DFT results

We ran PBE0-D3(BJ)//ωB97X-D3(BJ) on the polar dissociation of an isolated Si3Cl8 molecule to Si(SiCl3)Cl2⁺ and SiCl3⁻ by electron impact (parent molecule: octachlorotrisilane) (remark: not checked against measurements) and found that its 0 K thermochemical threshold energy is 7.93 eV.

When a Ga atom (bonded to 4 O; 3.16 Å from the defect) at interstitial H (charge -1; as a hydroxyl; nearest metals Ga at 2.5 Å, Ga at 2.7 Å, In at 2.8 Å, Ga at 3.2 Å and Zn at 3.2 Å) in amorphous InGaZnO4 is calculated with HSE06 on r²SCAN geometries (remark: such values missed their lab check; a learned potential made the glass; it may ionize in a larger cell; metals trap two of the electrons, and in HSE06 such forms are almost never as stable as charge +1; includes a lasting rearrangement of the glass), the ⁷¹Ga quadrupolar coupling constant C_Q is 21.9 MHz.

We ran rev-vdW-DF2 on Au substituting for W in free-standing monolayer 2H-WSe2 and found that its stable defect charge q (E_F = midgap) is 0.00 e.

We ran r²SCAN ΔSCF on r²SCAN+rVV10 geometries on a Si atom (in C3H9Si; bonded to 3 C, and to Si of the surface) of reacted SiHMe3 (split into C3H9Si (on Si and Ti) and H (on Si and Ti)) on bare C54-TiSi2(001) (coverage 0.64 per nm²) (remark: its lab check passed, but had no case like this; the thin slab distorts; the surface is metastable, as it has a lower form; other products may be lower) and found that its Si 2p3/2 BE (vs. E_F, one-point calibration to experiment) is 100.17 eV, its XPS chemical shift of Si 2p3/2 from the substrate component is 1.20 eV, its initial-state contribution to the substrate-referenced silicon 2p3/2 binding-energy shift is 0.31 eV and its final-state contribution to the Si 2p3/2 core-level shift relative to the substrate peak is 0.89 eV.

When the reaction MoO(OH)I2* → MoOI2* + OH* on Mo(110) is calculated with rev-vdW-DF2 (remark: this method puts whole depositions too far uphill), the reaction energy E_rxn, non-interacting separate adsorbates is -0.22 eV.

When gaseous Hf(OtBu)2 (name: bis(tert-butoxo)hafnium) is calculated with binary-encounter-Bethe (BEB) theory on Hartree-Fock orbitals with an ωB97M-V threshold (remark: not checked against measurements; Hartree-Fock's electronic state may differ from DFT's), the σ_ion (total, electron impact, 8 eV) is 0.929 Å², the σ_ion (total, electron impact, 10 eV) is 1.99 Å², the σ_ion (total, electron impact, 12 eV) is 2.83 Å², the σ_ion (total, electron impact, 15 eV) is 4.99 Å², the σ_ion (total, electron impact, 20 eV) is 10.8 Å² and the σ_ion (total, electron impact, 30 eV) is 19.5 Å².

When a freestanding 1.29 nm thick membrane with (100) surface orientation, made of NiAl (nickel monoaluminide) [Pm-3m] (9 atomic layers, both faces Al-terminated, with 6.1 Cl atoms/nm² adsorbed in an ordered layer on the top face) is calculated with DFT-r2SCAN (remark: not checked against measurements), the chlorine adsorption energy ΔE_ads per adatom (referenced to ½ Cl2, negative if favorable, without zero-point correction) is -2.84 eV.

We ran scalar-relativistic r²SCAN on a pair of neutral Mo and Ag atoms in vacuum (lowest electronic state found, classical scattering by the repulsive part of the potential, Mo striking Ag at rest, by laboratory energy) (remark: not checked against measurements) and found that its stopping cross section due to elastic nuclear collisions at 189 eV is 458 eV Å², its stopping cross section due to elastic nuclear collisions at 567 eV is 881 eV Å², its stopping cross section due to elastic nuclear collisions at 1890 eV is 1700 eV Å² and its stopping cross section due to elastic nuclear collisions at 5669 eV is 2770 eV Å².

We ran RPBE//rev-vdW-DF2 on the surface reaction CH2CH_ads → CH2C_ads + H_ads on single-crystal W(110) and found that its activation energy from the adsorbed reactant is 0.64 eV.

When an ordered alloy with yttrium at a site fraction x = 1/2 on the aluminum sublattice of AlN (aluminum nitride) [P63mc] (wurtzite structure, neutral AlYN2 cell of symmetry P3m1, Y fills whole (0001) planes, in shear on (10-10) along [-12-10], other stresses relaxed) is calculated with RPBE, the shear stress (true) at 1.4% applied shear strain is 0.69 GPa, the shear stress (true) at 3.5% applied shear strain is 1.71 GPa, the shear stress (true) at 7% applied shear strain is 3.21 GPa, the shear stress (true) at 10.5% applied shear strain is 4.34 GPa, the shear stress (true) at 12.2% applied shear strain is 4.71 GPa and the shear stress (true) at 14% applied shear strain is 4.93 GPa.

We ran HSE06 ΔSCF on r²SCAN+rVV10 geometries on a surface C atom (bonded to 3 H, and to C of the adsorbate; 1.8 Å below the adsorbate-free surface's top heavy atom) beside reacted acetone (turned into C4H9O (with CH3 from the slab, on Si)) on α-cristobalite SiO2(101) with 2.4 OSiMe3 and 2.4 OH per nm² (coverage 0.61 per nm²) (remark: its lab check passed, but had no case like this; one of several forms of this termination; other products may be lower) and found that its C 1s XPS binding energy referred to the vacuum level of the surface before adsorption and calibrated to a single measured peak is 288.96 eV.

We ran DFT-PBEsol on wurtzite Al0.75Sc0.25N co-doped with Zn (4.17% of cation sites) and Hf (4.17% of cation sites) (stress-free, one quasi-random Al32Sc12Hf2Zn2N48 cell) and found that its open-circuit longitudinal sound velocity along the c axis is 8.17 km/s.

When the reaction N-H* + Hf(NMe2)4 → N-Hf(NMe2)3* + HNMe2 (Hf(NMe2)4 = tetrakis(dimethylamido)hafnium) on amorphous Si3N4 with F and NH surface densities of 4.3 and 4.3 nm⁻², respectively (1.16 nm² cell, gas at 10 Pa) is calculated with transition-state theory on ωB97M-V//r²SCAN+rVV10 (remark: not checked against measurements; its edge-sharing tetrahedra may be unusually reactive; one patch of a glass that a learned potential made; the slab has a lower form; with estimated vibrations), the Arrhenius activation energy for desorption of the gaseous product at 250 °C is 0.97 eV and the common logarithm of k_des in s⁻¹ for the volatile product at 250 °C is 8.2.

When a free-standing ZrO2 slab (parent phase: monoclinic P21/c, orientation: (-101), cation layers: 8) (with 2 H2O taken up on each face per 35 Å² cell) is calculated with r²SCAN+rVV10 (remark: the same calculation in HSE06 missed its lab check; sensitive to the arrangement of H; the k-mesh can miss a band edge), the IE from the bulk valence band edge (two-face mean) is 6.58 eV.

When the gas-phase reaction TaCl4(NiPr2) → TaHCl4 + iPrN=CMe2 is calculated with transition-state theory on ωB97M(2)//PBE0-D3(BJ) (remark: not checked against measurements; the saddle lies below the separated products), the log10(k∞/s⁻¹) at 200 °C is -7.7, the log10(k∞/s⁻¹) at 300 °C is -4.1 and the log10(k∞/s⁻¹) at 400 °C is -1.5.

We ran DFT-r2SCAN on the N dopant at the O site of amorphous In-Zn-O with cation ratio In:Zn = 1:1 (at an O site originally bonded to Zn at 1.95 Å, In at 2.07 Å, Zn at 2.08 Å, In at 2.14 Å) (remark: a learned potential made the glass; not checked against measurements, and a related check on crystals missed; a single hole may be bound too weakly; one site in one model) and found that its (0/+) defect level below the bottom of the conduction band is 0.78 eV, its (-/0) defect level below the bottom of the conduction band is 0.53 eV, its (0/+) defect level above the top of the valence band is 0.10 eV and its (-/0) defect level above the top of the valence band is 0.34 eV.

We ran ωB97M-V/SMD//B3LYP-D4 on the second transition state in the aqueous cleavage of the Si-O bond of Si(OH)3-OPO(OH)2 (a cluster model of phosphosilicate glass) by HF with H3O⁺ (3 further explicit waters, etchant at 1 mol/L, its parts already together, associative path; at this point: H transfer) and found that its Si-O Wiberg bond order (bond to the leaving group) is 0.50, its net atomic charge of the silicon centre from intrinsic atomic orbitals is 1.95 e and its IAO-derived partial atomic charge on the O being displaced is -0.98 e.

We ran B2GP-PLYP-D3(BJ)//ωB97X-D3(BJ) on dissociative electron ionisation of an isolated CoO molecule (products: Co, O⁺, 2 e⁻) (remark: not checked against measurements; the double hybrid and the other functionals disagree; spin-contaminated) and found that its 0 K thermochemical threshold energy is 17.01 eV.

When an In atom (neighbours O at 2.10, 2.14, 2.17, 2.19, 2.22 and 2.46 Å; nearest metal In at 3.15 Å; 2.83 Å from the defect) at interstitial H (charge +1; as a hydroxyl; nearest metals Ga at 2.5 Å, Ga at 2.6 Å, In at 2.7 Å, In at 2.8 Å and In at 2.9 Å) in a-InGaO (In:Ga = 2:1) is calculated with LAK on r²SCAN geometries (remark: such values missed their lab check, which had only other elements; a learned potential made the glass; the sign means little, as η is near 1), the quadrupole coupling constant C_Q of ¹¹⁵In is 199 MHz and the electric field gradient asymmetry parameter is 0.96.

We ran LAK + Boltzmann transport on hcp Ru(11-20) with 3.8 × 10¹⁴ O atoms/cm², randomly deposited and annealed (mean of 2 samples, 80 Å² surface cell) (remark: the same calculation in r2SCAN missed its lab check) and found that its non-specularity 1 − p of electron scattering (0 if specular) is 0.743, its dρ/d(1/t) per surface in the thick-film limit, averaged over transport directions is 5.70 μΩ cm nm, its Δρ·d per surface, thick-film limit, I ∥ [0001] is 3.06 μΩ cm nm and its Δρ·d per surface, thick-film limit, I ∥ [1-100] is 8.34 μΩ cm nm.

We ran HSE06 (relaxed in HSE06) on the Cl dopant at the O site of amorphous Ga-Zn-O with cation ratio Ga:Zn = 5:1 (at an O site originally bonded to Ga at 1.87 Å, Ga at 1.93 Å, Ga at 1.95 Å) (remark: a learned potential made the glass; not checked against measurements; one site in one model; includes a lasting rearrangement of the glass) and found that its incorporation energy of ½Cl2 into the O vacancy (initial charge 0, final charge +1, Fermi energy at the CBM, negative if exothermic) is -0.84 eV and its incorporation energy of ½Cl2 into the O vacancy (initial charge +2, final charge +1, Fermi energy at the CBM, negative if exothermic) is -1.66 eV.

When the aqueous cleavage of the Hf-O bond of Hf(OH)2F-OHf(OH)3 (a cluster model of HfO2) by H3PO4 (3 further explicit waters, etchant at 1 mol/L, a path on which the metal first binds the new group) is calculated with r²SCAN-D4/SMD//B3LYP-D4 (remark: this method missed its lab check; the metal has fewer neighbors than in many solids, so may react far more easily than its film; the metal may hold too few waters; ωB97M-V's barriers on metals are below measured ones; forms with a further bridge, which can be much lower, were left out), the Gibbs free energy barrier at 25 °C (largest rise from the reactants or any preceding minimum) is 71.3 kJ/mol and the common logarithm of the transition-state theory (TST) rate per bond per second in 1 molar etchant at 25 °C is 0.3.

We ran transition-state theory on RPBE//r²SCAN+rVV10 on the reaction Si2H5* + H* → SiH2* + SiH4(g) (elimination from an adsorbed fragment; the group's SiH3 leaves with the other site's H) at neighbouring atoms of two dimers in one row (Ge-Si2H5 and Ge-H) on otherwise H-covered Si(001)-2×1 (2.36 nm² cell) (remark: not checked against measurements) and found that its common logarithm of the reaction rate constant over the barrier (s⁻¹) at T = 400 °C is -3.8, its common logarithm of the reaction rate constant over the barrier (s⁻¹) at T = 600 °C is 0.2, its common logarithm of the reaction rate constant over the barrier (s⁻¹) at T = 800 °C is 2.8 and its common logarithm of the reaction rate constant over the barrier (s⁻¹) at T = 1000 °C is 4.5.

When the adsorbed product of the step MoO2Cl2 → MoO2Cl* + Cl* on bare (100) face of TiN (coverage 0.86 per nm²) is calculated with r²SCAN on r²SCAN+rVV10 geometries (remark: the product may have lower forms), the adsorbate-modified work function is 4.28 eV.

We ran rev-vdW-DF2//r²SCAN+rVV10 on the reaction 1/2 H2(g) → H(surface) on initially bare bixbyite In2O3(111), after adsorbing 13.5 H per nm² (1.78 nm² cell) (remark: not checked against measurements; a rebuilt layer, which a real surface needn't reach; electrons probably enter the slab's conduction band, so it's sensitive to the cell and method) and found that its mean differential reaction energy over the range from zero to this coverage is -0.13 eV and its mean energy of reaction for raising the coverage from 10.1 per nm² to this value is 0.39 eV.

When the aqueous oxidation of the Ge-Si bond of GeH(SiH3)2-SiH3 (a cluster model of SiGe) by H2O2 (3 further explicit waters, etchant at 1 mol/L, one-step oxidation) is calculated with r²SCAN-D4/SMD//B3LYP-D4 (remark: this method missed its lab check), the complexation free energy at 25 °C (reactant complex minus separated reactants) is 30.4 kJ/mol, the Gibbs energy of the transition state relative to the separated reactants (Ge-O forms, Si-O forms, Ge-Si breaks, O-O breaks and 4 H transfers, 25 °C) is 88.2 kJ/mol and the ΔG_PC relative to isolated reactants (T = 25 °C) is -380.8 kJ/mol.

When the gas-phase dissociative electron attachment e⁻ + BEt2Cl → BEt2⁻ + Cl is calculated with PBE0-D3(BJ)//ωB97X-D3(BJ) (remark: not checked against measurements), the 0 K thermochemical threshold energy is 5.18 eV.

When N_i in beta-gallium(III) oxide [C2/m] (net spin 0 μB at charge +3 and 1 μB at charge +2, in a metastable form at charge +3) is calculated with DD-r²SCAN (remark: the same atoms are lower as another defect; such values missed their lab check), the Franck–Condon shift d_FC in charge state +3, from the geometry of charge state +2 is 1.62 eV, the Huang–Rhys factor in charge state +3, starting from the geometry of charge state +2 is 41, the effective vibrational quantum ħΩ at charge +3 along the generalized coordinate Q between charge states +3 and +2 is 36 meV, the Franck–Condon shift d_FC in charge state +2, from the geometry of charge state +3 is 1.76 eV, the Huang–Rhys factor in charge state +2, starting from the geometry of charge state +3 is 41 and the effective vibrational quantum ħΩ at charge +2 along the generalized coordinate Q between charge states +3 and +2 is 40 meV.

We ran DFT-r2SCAN on CdTe [F-43m] (in tension along [100], other stresses relaxed) and found that its E_strain at tensile strain ε = 15% is 68.6 meV atom⁻¹, its E_strain at tensile strain ε = 17.5% is 94.9 meV atom⁻¹, its E_strain at tensile strain ε = 20% is 125.6 meV atom⁻¹, its E_strain at tensile strain ε = 22.5% is 160.7 meV atom⁻¹, its E_strain at tensile strain ε = 25% is 200.0 meV atom⁻¹ and its E_strain at tensile strain ε = 27.5% is 243.4 meV atom⁻¹.

We ran r²SCAN+rVV10 on the reaction NH3(g) → N(surface) + 3/2 H2(g) on Cu(110) + 8.4 N/nm² (adsorbed on the bare surface) (0.72 nm² cell) (remark: this method missed its lab check; a rebuilt layer, which a real surface needn't reach) and found that its mean differential reaction energy over the range from zero to this coverage is 1.39 eV.

We ran rev-vdW-DF2 on the band of the Si-H stretch of SiH bonded to three Si (2 modes per cell) at the reacting site before the step Si-H* + HfCp(NMe2)3 → Si-Hf(C5H5)(NMe2)2* + HNMe2 on (2×1)-reconstructed Si(100) surface with each dimer atom capped by a single H (1.2 nm² cell) and found that its intensity-weighted average harmonic wavenumber is 2081 cm⁻¹.

When a free-standing HfO2 slab (parent phase: monoclinic P21/c, orientation: (001), cation layers: 6) (with 2 × (O replaced by NH) on each face per 26 Å² cell) is calculated with r²SCAN on r²SCAN+rVV10 geometries (remark: not checked against measurements), the specific surface energy (mean of both faces, relative to the crystal and free NH3 and H2O at 0 K) is 3.1 J m⁻², the E_rel w.r.t. bulk monoclinic P21/c, NH3(g) and H2O(g) at 0 K is 837.6 meV per cation and the reaction energy ΔE per replacement of O with NH on the pristine film, consuming NH3 and releasing H2O (negative if favourable) is 1.059 eV.